{"formula": "m-HfO2", "case": "Ag interstitial (Ag(i)), μ_tot(q = 0) = 1 μB, μ_tot(q = -1) = 0 μB", "xc": "r²SCAN", "remark": "one charge is never the lowest (negative U); such barriers missed their lab check, and real ones can be far lower", "classical electron trapping barrier from configuration-coordinate potential energy curves, defect charge 0 before capture [eV]": 0.01, "electron capture barrier from Marcus theory (initial charge state 0) [eV]": 0.03}
{"formula": "amorphous Ga2O3", "case": "O atom (bonded to 3 Ga at 1.87 to 1.89 Å), defect-free, quenched sample 1", "xc": "r²SCAN with semicore states", "remark": "such values missed their lab check; a learned potential made the glass", "electric quadrupole coupling constant C_Q of the O-17 nucleus [MHz]": 6.40}
{"formula": "the reaction acac* + NH3* → Hacac* + NH2* on Ir(111)", "case": "Hacac: acetylacetone (enol), acac: acetylacetonate", "xc": "harmonic transition-state theory on optB88-vdW//rev-vdW-DF2", "remark": "the same calculation in rev-vdW-DF2 missed its lab check on barriers", "log₁₀(k_1/s⁻¹), forward step, per site with θ = 1 for each adsorbed reactant, T = 200 °C": 1.2, "log₁₀(k_1/s⁻¹), forward step, per site with θ = 1 for each adsorbed reactant, T = 300 °C": 3.0, "log₁₀(k_1/s⁻¹), forward step, per site with θ = 1 for each adsorbed reactant, T = 400 °C": 4.2, "common logarithm of the rate constant of the back reaction in s⁻¹ per site, at 300 °C and unit coverages": 7.9}
{"formula": "adsorption structure of NH2 on bare, non-hydroxylated m-ZrO2(-111)", "case": "molecularly adsorbed at 0.75 per nm²", "xc": "RPBE-D3//r²SCAN+rVV10", "remark": "not checked against measurements", "adsorption energy, negative when adsorption is favourable [eV]": -1.08}
{"formula": "antipolar Pbca phase of HfO2 with Sc and Ta substituted on 12.5% and 12.5% of the cation sites, respectively", "case": "relaxed lattice parameters and positions (zero stress), one Hf24Sc4Ta4O64 SQS, no configurational averaging", "xc": "r²SCAN+rVV10", "remark": "not checked against measurements", "relative energy (polar Pca2_1 phase = 0) [meV per formula unit]": -18.9}
{"formula": "a-InGaZnO4 at a low density of 5.53 g/cm³", "case": "O atom (neighbours Zn at 1.98 Å (which has 3 O), Zn at 2.04 Å (4 O), In at 2.13 Å (6 O), In at 2.14 Å (5 O); 2.67 Å from the defect) at an O vacancy holding one H (charge +1; as H on metal; the missing O was bonded to 2 In, 1 Ga and 1 Zn; nearest metals Ga at 1.7 Å, Zn at 2.0 Å, In at 2.6 Å, In at 2.9 Å and Ga at 3.2 Å)", "xc": "LAK ΔSCF on r²SCAN geometries", "remark": "not checked against measurements; a learned potential made the glass; without the cell's charged background, about 0.2 eV higher per unit of positive charge", "ΔBE(O 1s) relative to the O mean in the defect-free film [eV]": 0.22}
{"formula": "SiH3(NiPr2) adsorbed on OH-terminated 4H-SiC(0001), with one OH on each top Si atom", "case": "molecularly adsorbed at 1.02 per nm²", "xc": "r²SCAN+rVV10", "remark": "an idealized termination", "E_def(surface) [eV]": 0.01, "deformation energy of the adsorbate [eV]": 0.01, "interaction term of the adsorption energy, with adsorbate and surface in their deformed geometries [eV]": -0.56, "nonlocal dispersion contribution to the adsorption energy [eV]": -0.42}
{"formula": "clean, dimerized Si0.5Ge0.5(100) with p(2x2) dimer buckling", "case": "I atom (in H2ISi; bonded to Si, and to Si of the surface) of reacted SiH2I2 (split into H2ISi (on Ge and Si) and I (on Si)), coverage 0.82 × 10¹⁴ cm⁻²", "xc": "HSE06 ΔSCF on r²SCAN+rVV10 geometries", "remark": "its lab check passed, but had no case like this; one random arrangement of the alloy; other products may be lower", "I 3d5/2 XPS binding energy referred to the vacuum level of the surface before adsorption and calibrated to a single measured peak [eV]": 625.67}
{"formula": "HCOOH adsorbed on the (0001) face of ruthenium with an existing adlayer of 1.9 EtCp/nm²", "case": "cell cross-section 1.59 nm^2", "xc": "rev-vdW-DF2", "closest O(ads)–Ru(surf) contact [angstrom]": 2.19, "r_max(O–C), adsorbate-internal bonds [angstrom]": 1.31, "adsorbate C–H bond length [angstrom]": 1.10, "adsorbate O–H bond length [angstrom]": 1.05}
{"formula": "the reaction NO* → N* + O* on Al/Co-terminated CoAl(110)", "xc": "r²SCAN+rVV10//rev-vdW-DF2", "remark": "not checked against measurements; the slab's lower magnetic state isn't used", "Δ_rE for separately adsorbed species [eV]": -2.55}
{"formula": "β-Si3N4", "case": "vacancy-vacancy pair (V(Si)–V(N)), nitrogen site having 3 silicon neighbours, mean distance 1.73 Å, excess of spin-up over spin-down worth 0 μB at charge -1 and 1 μB at charge -2, charge -1 relaxed to a metastable form", "xc": "r²SCAN", "remark": "a lower electronic state was found; one charge is never the lowest (negative U); this method missed its lab check", "(-/2-) level relative to the valence band maximum [eV]": 0.66, "(-/2-) level's depth below the conduction band minimum [eV]": 4.33}
{"formula": "dissociation of an isolated PCl3 molecule into PCl2 and Cl⁻ upon capture of a free electron", "xc": "r²SCAN-D4//ωB97X-D3(BJ)", "remark": "not checked against measurements", "E_th (thermochemical, 0 K) [eV]": -0.34}
{"formula": "isolated neutral Ga–Zr diatomic system", "case": "collision treated classically, repulsive wall only, lowest state found, as a function of relative translational energy", "xc": "scalar-relativistic PBE0", "remark": "not checked against measurements", "diffusion cross section at 100 eV [Å²]": 4.27, "diffusion cross section at 300 eV [Å²]": 2.61, "diffusion cross section at 1000 eV [Å²]": 1.42, "diffusion cross section at 3000 eV [Å²]": 0.760}
{"formula": "reaction [Ag(H2O)5]⁺ + C3H3N2⁻ ⇌ [Ag(C3H4N2)(OH)] + 4 H2O in aqueous solution", "case": "ligand, in any protonation state: pyrazole", "xc": "LC-ωPBE-D3(BJ)/SMD//B3LYP-D4 with no outer waters", "remark": "the same calculation in ωB97M-V/SMD missed its lab check; the method's mean absolute error on like measurements is 8.8 log units; a structure keeps a stray imaginary mode", "log10 of the complex formation constant at 25 °C": 18.2}
{"formula": "clean GaN(0001) with a 2×2 Ga-adatom reconstruction", "case": "reaction Al(CH3)3(g) → Al(CH3)2* + CH3* (dissociative adsorption; Al(CH3)2 goes to the Ga rest atom and CH3 to the Ga adatom) at an adatom and the nearest rest atom (bare Ga and bare Ga), periodic surface cell, 1.05 nm²", "xc": "rev-vdW-DF2//r²SCAN+rVV10", "remark": "not checked against measurements", "E_rxn (product vs. separated reactants) [eV]": -1.73}
{"formula": "t-phase Hf0.5Zr0.5O2 (space group P42/nmc) with 3.12 cation% Ti", "case": "relaxed lattice parameters and positions (zero stress), one Zr16Hf15TiO64 SQS, no configurational averaging", "xc": "HSE", "remark": "not checked against measurements", "calculated band gap E_g (counting any defect levels) [eV]": 5.33}
{"formula": "Al5Mo", "sg": "R-3c, rhombohedral", "case": "Cl interstitial (Cl(i))", "xc": "GGA-PBEsol", "remark": "not checked against measurements", "defect formation energy relative to the lowest-energy Cl site at the Al-rich limit where a native defect becomes spontaneous [eV]": 2.57, "defect formation energy relative to the lowest-energy Cl site at the Mo-rich limit where a native defect becomes spontaneous [eV]": 2.09, "ΔE_f relative to the most stable Cl site (midpoint chemical potentials) [eV]": 1.83}
{"formula": "a-SiO2 slab with 4.1 surface OH per nm²", "case": "(benzene)(1,3-cyclohexadiene)ruthenium adsorbed on a full inhibitor layer of (dimethylamino)trimethylsilane (bound by SiMe3(NMe2) + H* → SiC3H9* + C2H7N; 2.8 per nm²), less one molecule per cell,, simulation cell cross-section 1.45 nm²", "xc": "transition-state theory on HSE06-D3(BJ)//r²SCAN+rVV10", "remark": "not checked against measurements; one patch of a glass that a learned potential made; the slab has a lower form; with estimated vibrations", "Arrhenius activation energy of molecular desorption at 250 °C [eV]": 0.63, "lg(k_des/s⁻¹), molecular desorption, T = 150 °C": 10.4, "lg(k_des/s⁻¹), molecular desorption, T = 250 °C": 11.8, "lg(k_des/s⁻¹), molecular desorption, T = 350 °C": 12.8}
{"formula": "elementary step Mo(OH)F4* + * → MoOF4* + H* on Mo(110)", "xc": "harmonic transition-state theory on optB88-vdW//rev-vdW-DF2", "remark": "the same calculation in rev-vdW-DF2 missed its lab check on barriers", "log10(k_f/s⁻¹) at 200 °C": 5.1, "log10(k_f/s⁻¹) at 300 °C": 6.7, "log10(k_f/s⁻¹) at 400 °C": 7.8, "common logarithm of the rate constant of the back reaction in s⁻¹ per site, at 300 °C and unit coverages": -0.7}
{"formula": "SiH2Br surface species on a NbSi2(10-12) slab with silicon termination", "xc": "rev-vdW-DF2", "remark": "some starts fell apart, so it may be short-lived", "nearest-neighbor distance from adsorbate Si to surface Si [angstrom]": 2.48, "closest Si(ads)–Nb(surf) contact [angstrom]": 2.60, "closest H(ads)–Nb(surf) contact [angstrom]": 1.88, "r_max(Si–H), adsorbate-internal bonds [angstrom]": 1.74, "adsorbate Si–Br bond length [angstrom]": 2.25}
{"formula": "tetragonal P42/nmc ZrO2 with Ba substituting 3.12% of the cation sites and charge-compensating vacancies on 1.56% of the O sites", "case": "relaxed lattice parameters and positions (zero stress), one Zr31BaO63 SQS, no configurational averaging", "xc": "r²SCAN", "remark": "not checked against measurements; the cell is held, and may deform if free", "orientationally averaged ε_∞": 5.02}
{"formula": "gaseous BCl(NMe3)", "case": "name: chloro(trimethylamine)boron", "xc": "ωB97M-V//ωB97X-D3(BJ)", "remark": "not checked against measurements", "vertical ionization energy [eV]": 6.79, "IE_ad [eV]": 6.06}
{"formula": "Si(100)-(2×1):OH,H (one pair per dimer, OH confined to one side of the dimer row)", "case": "inhibitor layer of aniline (bound by aniline → C6H6N* + H*, opening a bond of the surface), simulation cell cross-section 1.18 nm²", "xc": "rev-vdW-DF2//r²SCAN+rVV10", "remark": "r2SCAN+rVV10 missed its lab check on layers' densities and losses; this layer may not form", "incremental reaction energy per molecule from 0 to 0.8 molecules per nm² [eV]": -0.73, "incremental reaction energy per molecule from 0.8 to 1.7 molecules per nm² [eV]": -0.89, "incremental reaction energy per molecule from 1.7 to 2.5 molecules per nm² [eV]": -0.55, "incremental reaction energy per molecule from 2.5 to 3.4 molecules per nm² [eV]": 0.44}
{"formula": "the reactant complex of the gas-phase reaction WCl5 + Si(OCH3)(OSiH3)3 → W(CH3O)Cl4 + SiCl(OSiH3)3", "case": "doublet; second reactant: a molecular model of a methoxy group; surface modeled: silica", "xc": "r²SCAN-D4//ωB97X-D3(BJ)", "remark": "not checked against measurements; strong spin-orbit coupling is left out", "H(298 K) − ΣH(free reactants, 298 K) [kJ mol⁻¹]": -68.4}
{"formula": "(-7 1 5)/(0 1 -2) asymmetric boundary (θ = 77°) in the C54 phase of TiSi2", "case": "axes chosen with a < b < c", "xc": "r²SCAN", "area-normalized excess volume [angstrom]": 0.21, "closest Si-Si approach [angstrom]": 2.27, "closest Si-Ti approach [angstrom]": 2.42, "closest Ti-Ti approach [angstrom]": 2.88}
{"formula": "one added water molecule (whole or as two hydroxyls) in amorphous In-Zn oxide (In:Zn = 1:2)", "case": "at a site beside a void where it rests at charge 0 as two hydroxyls, with O bonded to Zn at 2.07 Å, Zn at 2.09 Å, In at 2.19 Å, and O bonded to Zn at 2.17 Å, In at 2.20 Å, Zn at 2.21 Å", "xc": "HSE", "remark": "a learned potential made the glass; not checked against measurements, and a related check on crystals missed; one site in one model", "energy difference ΔE (two hydroxyls minus intact molecule) [eV]": -0.63}
{"formula": "interstitial H near the interface of orthorhombic Hf0.5Zr0.5O2(100) on amorphous SiO2", "case": "4.0 Å into the orthorhombic Hf0.5Zr0.5O2 from interface 2, bonded to 1 O at charge +1, bonded to 2 Hf + 1 Zr at charge -1", "xc": "r²SCAN", "remark": "one site in one model; the H stays a proton, with its electrons on the stack's own atoms; the same calculation in HSE06 missed its lab check", "effective correlation energy U for defect charge q = 0 [eV]": -1.99}
{"formula": "LuNiSn", "sg": "Pnma, orthorhombic", "case": "structure optimized with r2SCAN, axes chosen so that c > a > b", "xc": "PBEsol + Boltzmann transport with a constant mean free path", "remark": "the same calculation in r2SCAN missed its lab check", "weak-field ordinary Hall coefficient at 295 K with the magnetic field along the a axis [×10⁻¹⁰ m³/C]": 4.81, "ordinary Hall coefficient for B ∥ b and ω_cτ ≪ 1 at 295 K (R_H < 0 for electrons) [×10⁻¹⁰ m³/C]": -0.129, "ordinary Hall resistivity per unit field ρ_H/B at 295 K for weak B along c (negative for electron-like conduction) [×10⁻¹⁰ m³/C]": 1.64, "direction-averaged initial slope dρ_H/dB of the ordinary Hall resistivity at 295 K (negative if electron-like) [×10⁻¹⁰ m³/C]": 2.11}
{"formula": "alpha-Al2O3", "sg": "R-3c, rhombohedral", "case": "P at the Al position (P(Al)), charge -3, spin 1/2, about C1 symmetry, nucleus: O with 3 Al at 1.82 to 1.87 Å and 1 P at 1.87 Å, 1.87 Å from the atom with the most spin", "xc": "HSE", "remark": "this charge is never the stable one", "¹⁷O A_iso [MHz]": -47.6, "¹⁷O dipolar hyperfine coupling T (A∥ = a_iso + 2T) [MHz]": -11.2, "¹⁷O nuclear quadrupole coupling e²Qq/h [MHz]": 1.53, "η_Q": 0.83, "Voronoi spin population of the atom [electrons]": 0.076, "local s-channel spin population (PAW-sphere projection) [electrons]": 0.005}
{"formula": "single Co adatom on a 1-ML pseudomorphic W overlayer on Ta(110)", "xc": "r²SCAN+rVV10", "remark": "not checked against measurements; the added element's arrangement is assumed", "activation energy for adatom hopping along the easiest direction [eV]": 0.566}
{"formula": "gas-phase reaction Zn(C2H5)F → ZnF + C2H5", "xc": "optB88-vdW//PBE0-D3(BJ)", "remark": "not checked against measurements", "298 K enthalpy of reaction [kJ mol⁻¹]": 280.1}
{"formula": "wurtzite ZnO", "case": "Se at the O position (Se(O)), electrically neutral", "xc": "GGA-PBEsol", "Se–Zn interatomic distance (3 closest Zn neighbours) [angstrom]": 2.31, "force constant k of the Se–Zn stretch (3 nearest Zn atoms) [eV/Å²]": 7.7, "4th shortest Se–Zn interatomic distance [angstrom]": 2.34, "Se–Zn stretching force constant for the 4th nearest Zn atom [eV/Å²]": 6.6}